Computed values

With PBEsol on HSE06 geometries, we obtain for Ga on Ti's site next to a vacancy of O in rutile TiO2 (space group P42/mnm) (charge 0, spin 1/2, about C1 symmetry, nucleus: Ti with 6 O at 1.86 to 2.03 Å, 2.83 Å from the atom with the most spin) (remark: not checked against measurements; the defect's images may have set the spin's place) a ⁴⁷Ti quadrupolar coupling constant of 23.1 MHz.